formula & space group & system & measured & theory & remark & result \\
\hline
rhombohedral ClFILa & R3m & +1.5% equibiaxial strain in (0001), other strain components zero & - & PBEsol+D3 & - & energy relative to the unstrained structure 5.190 meV atom⁻¹; average in-plane stress (tensile positive) 2.077 GPa \\
tetragonal CdPbSe$_8$Zn$_6$ & P$\bar{4}$2m & - & - & PET-OMat-S (machine-learned potential) & doubtful: the cell is unstable against strain in DFT & bulk elastic modulus 49 GPa \\
hexagonal NiSiZn$_2$ & P6$_3$/mmc & - & - & MACE-MPA-0 (machine-learned potential) & - & E$_f$ -0.19 eV per atom \\
monoclinic SSeZr & P2$_1$/m & (100)-plane biaxial strain: -0.75% & SSeZr (P-3m1): band gap 1.46 eV (single crystal, n-type, approximate) & QSGW & - & computed band gap E$_g$ 1.52 eV \\
orthorhombic Al$_3$GaW$_8$ & Immm & - & - & PET-MAD-S 1.6 (machine-learned potential) & - & bulk elastic modulus 203 GPa \\
perovskite AlCTi$_3$ & - & (001)-plane biaxial strain: -1.2% & - & DFT-PBEsol & - & atomic volume 13.9 Å³ per atom \\
Ta2NbWRu2 & Cmmm & +3% uniaxial strain along [001], other dimensions held & - & r2SCAN+SOC & - & DOS within ~0.2 eV of E$_F$ 0.634 states/eV per atom \\
LiK3S2 & P-4m2 & - & - & MACE-MPA-0 (machine-learned potential) & - & lowest zone-centre optic mode frequency (negative when imaginary) -111.2 cm-1 \\